## Rh substituting for Ta in amorphous TaC, averaged over the different sites
DFT-r2SCAN results
remark: not checked against measurements; a learned potential made the glass; some hops don't start from their lowest state; some hops differ from the host atom's; sites were chosen for an easy hop of the host's atom
attractive interaction energy with a neighbouring Ta vacancy (negative if repulsive): -0.33 eV
activation energy of the vacancy hop relative to that of Ta itself (difference in barriers minus vacancy binding): -0.44 eV

## Na substituting for Ta in amorphous Ta50N32O18, averaged over the different sites
PBEsol on r2SCAN geometries results
remark: not checked against measurements; a learned potential made the glass; some hops don't start from their lowest state; sites were chosen for an easy hop of the host's atom
attractive interaction energy with a neighbouring Ta vacancy (negative if repulsive): 0.14 eV

## K substituting for Ta in amorphous TaN, averaged over the different sites
DFT-r2SCAN results
remark: not checked against measurements; a learned potential made the glass; some hops differ from the host atom's; some hops don't start from their lowest state; only 2 sites gave a value; sites were chosen for an easy hop of the host's atom
attractive interaction energy with a neighbouring Ta vacancy (negative if repulsive): 1.56 eV

## La substituting for Ta in amorphous Ta50Si20N30, averaged over the different sites
PBEsol on r2SCAN geometries results
remark: not checked against measurements; a learned potential made the glass; only 2 sites gave a value; sites were chosen for an easy hop of the host's atom
attractive interaction energy with a neighbouring Ta vacancy (negative if repulsive): 1.36 eV

## Sn substituting for Ta in amorphous Ta4N5, averaged over the different sites
PBEsol on r2SCAN geometries results
remark: not checked against measurements; a learned potential made the glass; only 2 sites gave a value; sites were chosen for an easy hop of the host's atom
attractive interaction energy with a neighbouring Ta vacancy (negative if repulsive): 0.56 eV

## Be substituting for Ta in amorphous TaN, averaged over the different sites
DFT-r2SCAN results
remark: not checked against measurements; a learned potential made the glass; some hops don't start from their lowest state; some hops differ from the host atom's; only 2 sites gave a value; sites were chosen for an easy hop of the host's atom
attractive interaction energy with a neighbouring Ta vacancy (negative if repulsive): 0.40 eV
activation energy of the vacancy hop relative to that of Ta itself (difference in barriers minus vacancy binding): -1.19 eV

## Ag on Ta's site in amorphous Ru37Ta37N26, mean over sites
PBEsol on r2SCAN geometries results
remark: not checked against measurements; a learned potential made the glass; some hops differ from the host atom's; only 2 sites gave a value; sites were chosen for an easy hop of the host's atom
attractive interaction energy with a neighbouring Ta vacancy (negative if repulsive): -0.40 eV
activation energy of the vacancy hop relative to that of Ta itself (difference in barriers minus vacancy binding): -0.91 eV

## Ga substituting for Ta in amorphous Ta36Si14N50, averaged over the different sites
DFT-r2SCAN results
remark: not checked against measurements; a learned potential made the glass; only 1 site gave a value; sites were chosen for an easy hop of the host's atom
attractive interaction energy with a neighbouring Ta vacancy (negative if repulsive): -0.38 eV
energy barrier for hopping into an adjacent Ta vacancy: 0.46 eV
activation energy of the vacancy hop relative to that of Ta itself (difference in barriers minus vacancy binding): -0.17 eV

## P on Ta's site in amorphous Ta4N5, mean over sites
DFT-r2SCAN results
remark: not checked against measurements; a learned potential made the glass; some hops differ from the host atom's; only 2 sites gave a value; sites were chosen for an easy hop of the host's atom
attractive interaction energy with a neighbouring Ta vacancy (negative if repulsive): 0.58 eV
activation energy of the vacancy hop relative to that of Ta itself (difference in barriers minus vacancy binding): -0.44 eV

## Na on Ta's site in amorphous Ta50C25N25, mean over sites
DFT-r2SCAN results
remark: not checked against measurements; a learned potential made the glass; only 1 site gave a value; sites were chosen for an easy hop of the host's atom
attractive interaction energy with a neighbouring Ta vacancy (negative if repulsive): -0.24 eV
energy barrier for hopping into an adjacent Ta vacancy: 0.48 eV
activation energy of the vacancy hop relative to that of Ta itself (difference in barriers minus vacancy binding): -1.04 eV

## Au substituting for Ta in amorphous TaC, averaged over the different sites
PBEsol on r2SCAN geometries results
remark: not checked against measurements; a learned potential made the glass; some hops differ from the host atom's; some hops don't start from their lowest state; sites were chosen for an easy hop of the host's atom
attractive interaction energy with a neighbouring Ta vacancy (negative if repulsive): 0.75 eV

## Ru on Ta's site in amorphous Ta39Al14N47, mean over sites
RPBE on r2SCAN geometries results
remark: not checked against measurements; a learned potential made the glass; some hops don't start from their lowest state; sites were chosen for an easy hop of the host's atom
attractive interaction energy with a neighbouring Ta vacancy (negative if repulsive): -0.41 eV
energy barrier for hopping into an adjacent Ta vacancy: 1.05 eV
activation energy of the vacancy hop relative to that of Ta itself (difference in barriers minus vacancy binding): -0.08 eV